Cu3Ti-type SnCu3, (100)-oriented surface, slab thickness = 6.4 Å | GGA-PBEsol | work function: 4.69 eV
CuAg2Co [Ama2], (100)-oriented surface, slab thickness = 8.6 Å | GGA-PBEsol | work function: 4.73 eV
In2Au, (110) film, thickness of about 9 Å, with substitution of the outermost Au by Cd | WC | work function: 4.15 eV
SnSi2 [I4/mmm], (110) surface, 11.8 Å film | GGA-PBEsol | work function: 4.22 eV
Pt2Al3 [P-3m1], (10-10) surface, 7.3 Å film | GGA-PBE | work function: 4.60 eV
RuTiO4 [I41md], (110)-oriented surface, slab thickness = 6.9 Å | GGA-PBEsol | work function: 6.32 eV
2H-NbS2 [P63/mmc], sheet, layer count 4 | r²SCAN | work function: 6.24 eV
Al4Ni3 [C2/m], (001)-oriented surface, slab thickness = 4.6 Å | GGA-PBE | work function: 4.33 eV
PtPdSi2 [P21/m], (010) surface, 3.6 Å film | GGA-PBEsol | work function: 4.97 eV
ordered Zr0.5Ti0.5Si, (100) film, thickness t ≈ 7 Å (ordered-cell indices) | r²SCAN | work function: 3.73 eV
TiGeSi, (010) film, about 9 Å thick (on the ordered crystal's own axes), with C for the outermost Ge | GGA-PBE | work function: 3.25 eV
MoPI [P63mc], sheet, layer count 3 | DFT-LDA (remark: doubtful) | work function: 3.68 eV
Co, (0001) film, about 10 Å thick | GGA-PBEsol | work function: 5.14 eV
PdNiGeSi [P21], (001) surface, 5.6 Å film | r²SCAN | work function: 4.68 eV
InAg [C2/m], (100)-oriented surface, slab thickness = 11.9 Å | optB88-vdW (remark: doubtful: the cells may differ in a second way, such as a distortion that only some of them made, so their differences needn't come from the stated change) | work function: 4.23 eV
MnPSeS2, sheet | GGA-PBE (remark: not the ground state; doubtful) | work function: 4.90 eV
W2NbS3Se3, neutral vacancy on the selenium sublattice (next to 3 W) in a sheet, periodic cell with 27 atoms | RPBE (remark: doubtful) | work function: 5.36 eV
orthorhombic PdGe, (010)-oriented surface, slab thickness = 7.0 Å | optB86b-vdW | work function: 4.63 eV
MoTiPdS6 [Cm], sheet, layer count 3 | DFT-LDA (remark: doubtful) | work function: 5.85 eV
Zr5HfN6 [C2/m], (100)-oriented surface, slab thickness = 20.7 Å | r²SCAN | work function: 2.03 eV
L10 NiPd, (110)-oriented surface, slab thickness = 9.4 Å | r2SCAN+rVV10 | work function: 5.01 eV
4H-Cu, (0001)-oriented surface, slab thickness = 6.3 Å | PBE+D3 | work function: 4.78 eV [experiment: Cu (phase not stated): work function 4.65 eV (clean surface in vacuum)]
skutterudite RhSb3, (110)-oriented surface, slab thickness = 9.8 Å | r²SCAN | work function: 4.70 eV
B2 AlCo [Pm-3m], (110)-oriented surface, slab thickness = 10.1 Å | GGA-PBE | work function: 4.86 eV